Simulation summary

compound & symmetry & case & theory & remark & Hall carrier density at 295 K from the absolute value of the average Hall coefficient [×10²² cm⁻³] & ratio of Hall mobility to mean free path (in nm) at 295 K [cm2/V·s] \\
\hline
AuMg$_{3}$ & P6$_{3}$/mmc & r2SCAN structure & LAK + Boltzmann transport with a constant mean free path & the same calculation in r2SCAN missed its lab check & 2.53 & 1.69 \\
delta′-niobium(III) nitride & P6$_{3}$/mmc & r2SCAN structure & r2SCAN + SOC + Boltzmann transport with a constant mean free path & the same calculation in r2SCAN missed its lab check & 1.29 & 1.93 \\
Ga$_{2}$Li$_{3}$ & R$\bar{3}$m & r2SCAN structure & PBEsol + Boltzmann transport with a constant mean free path & the same calculation in r2SCAN missed its lab check & 2.00 & 2.02 \\
BaMg$_{4}$Si$_{3}$ & P4/mmm & r2SCAN structure & r2SCAN + SOC + Boltzmann transport with a constant mean free path & the same calculation in r2SCAN missed its lab check & 0.100 & 5.36 \\